compound & theory & remark & result & experiment \\
\hline
film of bcc W(110) on BAs(111)B, coincidence cell 2 & r2SCAN+rVV10 with HSE06 band edges & this method failed a lab check: a barrier's change between two metals on one substrate & Schottky barrier Φ_n 1.41 eV; Schottky barrier Φ_p 0.348 eV & - \\
film of bcc W(110) on tetragonal HfO2(001), coincidence cell 3 & r2SCAN+rVV10 with HSE06 band edges & this method failed a lab check: a barrier's change between two metals on one substrate & Schottky barrier Φ_n 2.00 eV; Schottky barrier Φ_p 4.31 eV & - \\
film of NbRu(101) on cubic ZnS(110) & r2SCAN+rVV10 with HSE06 band edges & this method failed a lab check: a barrier's change between two metals on one substrate & Schottky barrier Φ_n 0.880 eV; Schottky barrier Φ_p 2.52 eV & - \\
interface between RuAl(110) and Sr-terminated SrZrO3(010) & r2SCAN+rVV10 with HSE06 band edges & - & Schottky barrier Φ_n 1.81 eV & - \\
NiGa on CdSe(0001) & r2SCAN with HSE06 band edges & this method failed a lab check: a barrier's change between two contacts on one III–V crystal; this method failed a lab check: a barrier's change between two nitrides or other such compounds on Si or Ge & Schottky barrier Φ_n -0.0412 eV; Schottky barrier Φ_p 1.46 eV & - \\
film of ScPt3(100) on CsGeI3(11-20), coincidence cell 2 & r2SCAN+rVV10 with HSE06 band edges & this method failed a lab check: a barrier's change between two metals on one substrate & Schottky barrier Φ_n 1.44 eV; Schottky barrier Φ_p -0.371 eV & - \\
ML PtTe2 supported on IrTe2 & r2SCAN+rVV10 with HSE06 band edges & this method failed a lab check: a barrier's change between two contacts, against spectra & Schottky barrier Φ_n 0.718 eV; Schottky barrier Φ_p -0.0667 eV & - \\
film of YCu5(10-10) on hexagonal GaN(10-10) & r2SCAN+rVV10 with HSE06 band edges & this method failed a lab check: a barrier's change between two metals on one substrate & Schottky barrier Φ_n 0.826 eV; Schottky barrier Φ_p 2.37 eV & - \\
interface between Mo(110) and anatase-structured TiO2(101) & r2SCAN+rVV10 with HSE06 band edges & - & Schottky barrier Φ_n 0.105 eV & - \\
film of PrPt2(110) on AlSb(110) & r2SCAN+rVV10 with HSE06 band edges & this method failed a lab check: a barrier's change between two metals on one substrate; 4f levels left out & Schottky barrier Φ_n 1.09 eV; Schottky barrier Φ_p 0.461 eV & - \\
film of TiSi2(010) [Cmcm] on Tl2O(0001) & r2SCAN+rVV10 with HSE06 band edges & this method failed a lab check: a barrier's change between two metals on one substrate & Schottky barrier Φ_n -0.243 eV; Schottky barrier Φ_p 1.21 eV & - \\
ML WSe2 supported on PtTe2 & r2SCAN+rVV10 with HSE06 band edges & this method failed a lab check: a barrier's change between two contacts, against spectra & Schottky barrier Φ_n 0.878 eV; Schottky barrier Φ_p 0.871 eV & - \\
amorphous ZrO2 deposited on GaN & r2SCAN with hybrid band edges & a learned potential made the glass; this method failed a lab check: barrier for electrons & conduction-edge offset (ZrO2 relative to GaN) 1.15 eV & the interface of GaN with ZrO2: conduction band offset = 1.2 eV (ZrO2's edge is the higher, film, ZrO2 by atomic layer deposition, XPS) \\
interface between Nb(110) and TiO2-terminated SrTiO3(001) & r2SCAN+rVV10 with HSE06 band edges & - & Schottky barrier Φ_n 0.0933 eV & - \\
P213 PtAl(100) on Fm-3m SrS(100) & r2SCAN+rVV10 with HSE06 band edges & this method failed a lab check: a barrier's change between two metals on one substrate & Schottky barrier Φ_n 1.16 eV; Schottky barrier Φ_p 2.25 eV & - \\
TiSi2/InAs(110) interface & r2SCAN with HSE06 band edges & this method failed a lab check: a barrier's change between two contacts on one III–V crystal; this method failed a lab check: a barrier's change between two nitrides or other such compounds on Si or Ge & Schottky barrier Φ_n -0.401 eV; Schottky barrier Φ_p 0.650 eV & - \\
Rh(001) on LaAlO3(10−10) (rhombohedral perovskite structure) & r2SCAN+rVV10 with HSE06 band edges & - & Schottky barrier Φ_n 2.21 eV & - \\
film of Ru(0001) on SnO2(100), coincidence cell 2 & r2SCAN+rVV10 with HSE06 band edges & this method failed a lab check: a barrier's change between two metals on one substrate & Schottky barrier Φ_n -0.385 eV; Schottky barrier Φ_p 3.24 eV & - \\
film of PtSe2(0001) on KLaTe2(11-20) & r2SCAN+rVV10 with HSE06 band edges & this method failed a lab check: a barrier's change between two metals on one substrate & Schottky barrier Φ_n 1.47 eV; Schottky barrier Φ_p 0.486 eV & - \\
Eu/BAs(001) interface & r2SCAN with HSE06 band edges & this method failed a lab check: a barrier's change between two contacts on one III–V crystal; this method failed a lab check: a barrier's change between two nitrides or other such compounds on Si or Ge & Schottky barrier Φ_n 1.12 eV; Schottky barrier Φ_p 0.638 eV & - \\
film of Pt(110) on Si(110), coincidence cell 4 & r2SCAN+rVV10 with HSE06 band edges & this method failed a lab check: a barrier's change between two metals on one substrate & Schottky barrier Φ_n 0.556 eV; Schottky barrier Φ_p 0.560 eV & Pt on Si: Schottky barrier for electrons = 0.9 eV (n-type), Schottky barrier for holes = 0.25 eV (300 K, p-type) \\
film of PtSb(10-10) on SrHfO3(001) & r2SCAN+rVV10 with HSE06 band edges & this method failed a lab check: a barrier's change between two metals on one substrate & Schottky barrier Φ_n 2.23 eV; Schottky barrier Φ_p 3.51 eV & - \\
film of TiRe(110) on SrO(100) & r2SCAN+rVV10 with HSE06 band edges & this method failed a lab check: a barrier's change between two metals on one substrate & Schottky barrier Φ_n 1.20 eV; Schottky barrier Φ_p 3.57 eV & - \\
film of TiGe2(111) on c-BN(110), coincidence cell 3 & r2SCAN+rVV10 with HSE06 band edges & this method failed a lab check: a barrier's change between two metals on one substrate & Schottky barrier Φ_n 2.29 eV; Schottky barrier Φ_p 3.51 eV & - \\
amorphous Y0.6Al0.4O1.5 deposited on 4H-SiC & r2SCAN with hybrid band edges & a learned potential made the glass; this method failed a lab check: barrier for electrons & conduction-edge offset (Y0.6Al0.4O1.5 relative to 4H-SiC) 0.759 eV & - \\
Pm-3m TbHg(110) on Fm-3m LiBr(100) & r2SCAN+rVV10 with HSE06 band edges & this method failed a lab check: a barrier's change between two metals on one substrate; 4f levels left out & Schottky barrier Φ_n 2.03 eV; Schottky barrier Φ_p 4.11 eV & - \\
film of ZrH2(101) on BeO2H2(011) & r2SCAN+rVV10 with HSE06 band edges & this method failed a lab check: a barrier's change between two metals on one substrate & Schottky barrier Φ_n 2.00 eV; Schottky barrier Φ_p 5.60 eV & - \\
interface between V(110) and ThO2(110) & r2SCAN+rVV10 with HSE06 band edges & - & Schottky barrier Φ_n 1.59 eV & - \\
film of Ti(10-10) on CaO(100) & r2SCAN+rVV10 with HSE06 band edges & this method failed a lab check: a barrier's change between two metals on one substrate & Schottky barrier Φ_n 0.767 eV; Schottky barrier Φ_p 4.55 eV & - \\
ZrGe2 on BP(001) & r2SCAN with HSE06 band edges & this method failed a lab check: a barrier's change between two contacts on one III–V crystal; this method failed a lab check: a barrier's change between two nitrides or other such compounds on Si or Ge & Schottky barrier Φ_n 1.39 eV; Schottky barrier Φ_p 0.561 eV & - \\
film of Ag(100) on 4H SiC(10-10) & r2SCAN+rVV10 with HSE06 band edges & this method failed a lab check: a barrier's change between two metals on one substrate & Schottky barrier Φ_n 1.91 eV; Schottky barrier Φ_p 1.23 eV & - \\
film of TaSb2(10-1) on SrGd2O4(001) & r2SCAN+rVV10 with HSE06 band edges & this method failed a lab check: a barrier's change between two metals on one substrate; 4f levels left out & Schottky barrier Φ_n 2.53 eV; Schottky barrier Φ_p 2.55 eV & - \\